At the rev-vdW-DF2 level, O₂ on Ru(0001) bearing a (2×2) quarter layer of O at hcp sites (intact molecule, surface coverage 0.99 nm^-2) (remark: not checked against measurements; at best metastable, as a reacted form is lower in r2SCAN+rVV10) shows an adsorption energy E_ads (negative = exothermic) of -2.12 eV.
According to hybrid DFT (HSE06), a H interstitial defect neighboring Mg substituting for Si (Hᵢ–Mg_Si) in 4H-SiC (4H polytype, charge +1, spin 1, on the quasi-cubic site of Si, about Cs symmetry, nucleus: Si with 4 C at 1.86 to 1.88 Å, 1.86 Å from the atom with the most spin, mean of 2 alike) (remark: the isotropic part lacks core polarization) has an eigenvalue of A(²⁹Si) closest to zero of 11.1 MHz, a ²⁹Si principal hyperfine coupling constant (intermediate in magnitude) of 12.6 MHz and a largest-magnitude principal component of A(²⁹Si) of 13.1 MHz.
According to transition-state theory on HSE06-D3(BJ)//r2SCAN+rVV10, the reaction OH* + PhSH → SPh* + H2O (PhSH = benzenethiol) on a-Al₂O₃ with a surface OH coverage of 7.2 per nm² (1.11 nm² periodic slab, gas held at 10 Pa) (remark: r2SCAN+rVV10 missed its lab check on sticking probabilities; a lower path may exist; one patch of a glass that a learned potential made; the slab has a lower form) has an Arrhenius activation energy Ea with the adsorbed state as initial state, T = 250 °C of 0.82 eV, a log10 of the rate constant from the adsorbed state in s⁻¹ at 250 °C of 3.3, a common logarithm of the rate coefficient for the reverse process (per second) at 250 °C of 11.2 and a log10 of the reaction probability per impingement at T = 250 °C of -3.8.
According to r2SCAN+rVV10, the (100) 180° domain wall in orthorhombic Pca21 HfO₂ (polar layers offset by ½ cell, tetragonal pattern unchanged, biaxial strain -1% in the plane normal to the polar axis) (remark: not checked against measurements) has a calculated bandgap (of a single domain, on the supercell's k-mesh) of 5.0 eV, a calculated bandgap (with the walls, on the supercell's k-mesh) of 4.9 eV, a ΔE_VBM relative to a single domain of 0.05 eV and a conduction band offset relative to a single domain of -0.04 eV.
According to LC-ωPBE-D3(BJ)/SMD//B3LYP-D4 with no outer waters, the aqueous conversion of [Zn(C4H4O6)(H2O)5] (octahedral, singlet, ligand bound by 1 carboxyl O, protonated at alcohol O ×2) to [Zn(C4H4O6)(H2O)4] (octahedral, singlet, ligand bound by 2 carboxyl O, protonated at alcohol O ×2) (balanced by liquid water; ligand, in any protonation state: L-tartrate) (remark: not checked against measurements) has a standard Gibbs energy difference (products − reactants) at 25 °C of 0.3 kJ mol⁻¹.
At the transition-state theory on HSE06-D3(BJ)//r2SCAN+rVV10 level, TiCl4 adsorbed on a full inhibitor layer of acetic acid (bound by AcOH + NH2* → C2H3O2* + NH3; 4.3 per nm²) on amorphous Si3N4 with 4.3 NH2 and 4.3 NH per nm² (1.16 nm² cell, gas at 10 Pa) (remark: not checked against measurements; one patch of a glass that a learned potential made; the slab has a lower form; with estimated vibrations) shows a log10 of the equilibrium fractional coverage by the intact molecule at 250 °C, ignoring reactions of -2.1.
At the LAK on r2SCAN geometries level, an O atom (bonded to 3 In; 3.96 Å from the defect) at interstitial H (charge -1; as H on metal; nearest metals Zn at 1.8 Å, In at 1.9 Å, Zn at 2.7 Å, Ga at 2.7 Å and In at 2.8 Å) in reduced-density amorphous InGaZnO₄ (ρ = 5.24 g cm⁻³) (remark: such values missed their lab check; a learned potential made the glass; usually not the lowest form at this charge; includes a lasting rearrangement of the glass) shows a ¹⁷O quadrupole coupling C_Q (eQV_zz/h) of 4.57 MHz.
At the HISS level, F on O's site in amorphous In-Ga-Zn oxide (In:Ga:Zn = 4:1:1) (at an O site originally bonded to Ga at 1.85 Å, Ga at 1.87 Å, In at 2.13 Å, Fermi level at the conduction band minimum, against ½F2 and ½O2) (remark: a learned potential made the glass; not checked against measurements; one site in one model; includes a lasting rearrangement of the glass) shows a formation energy in charge state -1 of 2.39 eV.
At the ωB97X-D3(BJ) level, gaseous RhH(C2H4)2(SiH3)(acac) (acac: acetylacetonate) shows a molecular dipole moment of 2.21 D.
At the r2SCAN (VASP) level, Y on Al's site at the intrinsic stacking fault on (111) in Al in Fm-3m shows a defect relaxation volume away from the fault, in the bulk-like region of 18.1 Å^3.
At the transition-state theory on r2SCAN+rVV10 level, (tert-butylimido)tris(dimethylamido)tantalum adsorbed on a full inhibitor layer of (dimethylamino)trimethylsilane (bound by SiMe3(NMe2) + H* → SiC3H9* + C2H7N; 0.7 per nm²) on methylated a-SiO₂ representing SiOCH, with surface densities of 2.8 nm⁻² for Si-CH₃ and 1.4 nm⁻² for OH (1.45 nm² surface unit cell) (remark: not checked against measurements; one patch of a glass that a learned potential made; the slab may have a lower form; with estimated vibrations) shows an Ea(molecular desorption, 250 °C) in the Arrhenius rate law of 0.82 eV, a log10 of the pre-exponential factor for molecular desorption in s⁻¹ at 250 °C of 19.8, a lg(k_des/s⁻¹), molecular desorption, T = 150 °C of 10.0, a lg(k_des/s⁻¹), molecular desorption, T = 250 °C of 11.9 and a lg(k_des/s⁻¹), molecular desorption, T = 350 °C of 13.1.
At the transition-state theory on rev-vdW-DF2//r2SCAN+rVV10 level, the etch step (*Si)2(*SiH)Si(OH) + H2O(g) → (*Si)2Si(OH)2 + *SiH2 (H2O breaking the Si-Si dimer bond) on (2×1)-reconstructed Si(100) with OH/H-capped dimers (one of each per dimer), every OH on the same side of the row (surface unit cell of 1.18 nm²) (remark: r2SCAN+rVV10 missed its lab check on barriers) shows a log10 of the reaction rate per free site (s⁻¹) from the gas at 1 Torr and 25 °C of -12.3, a log10 of the reaction rate per free site (s⁻¹) from the gas at 1 Torr and 250 °C of -6.4, a log10 of the reaction rate per free site (s⁻¹) from the gas at 1 Torr and 600 °C of -3.1, a log10 k (k in s⁻¹) at 25 °C, starting from the adsorbed state of -11.1, a log10 k (k in s⁻¹) at 250 °C, starting from the adsorbed state of -1.3 and a log10 k (k in s⁻¹) at 600 °C, starting from the adsorbed state of 4.0.
According to DFT (r2SCAN), hydrogen interstitial near the heterointerface of an amorphous ZrO₂ film on amorphous SiO₂ (host a-ZrO₂, depth from interface 1: 4.6 Å, bonded neighbors: 1 O at q = +1, 3 Zr at q = -1) (remark: one site in one model; one charge is only metastable; the H stays a proton, with its electrons on the stack's own atoms; the same calculation in HSE06 missed its lab check) has a Fermi level above the amorphous ZrO₂ VBM at which charge states +1 and 0 have equal formation energy of 5.22 eV.
According to DFT (r2SCAN), Ta substituting for Ru (TaRu) in CsCl-type AlRu (remark: not checked against measurements) has a defect relaxation volume of 7.2 Å^3, a rate of change of formation energy with (001) in-plane biaxial tensile strain of -106 meV/% and a formation energy change per unit tensile strain under [100] uniaxial stress of -36 meV/%.
According to CCSD(T)//ωB97X-D3(BJ), the gas-phase dissociative ionization e⁻ + AlH2(NMe3) → AlH(NMe3) + H⁺ + 2 e⁻ (remark: not checked against measurements) has a thermochemical onset at 0 K of 16.13 eV.
According to DD-RSH-CAM, Ca on Ge's site in diamond-cubic Ge in Fd-3m (remark: an unsure finite-size correction; spin-orbit coupling matters here, and is left out; may be too deep; a charge may not be stable; not converged with the cell's size; a less sure level; this method missed its lab check) has a (0/1−) level relative to the valence band maximum of 0.07 eV and a (0/1−) level's depth below the conduction band minimum of 0.64 eV.